Simulation summary

We ran a mean-field microkinetic model on r2SCAN+rVV10//rev-vdW-DF2 (worse than guessing on published processes) on Ru growth on Ru(0001) by thermal ALD with (trimethylenemethane)Ru(CO)3, CH3CH2I and H2 pulsed in that order (doses: 10 Pa for 2 s then 100 Pa for 10 s then 100 Pa for 10 s, with 5 s purges, tmm: trimethylenemethane) (remark: this model missed its lab check; the model has no sink for the precursor's carbon, so any that stays limits growth) and found that its minimum temperature of the ALD window, scanned from 50 to 400 °C is 325 °C.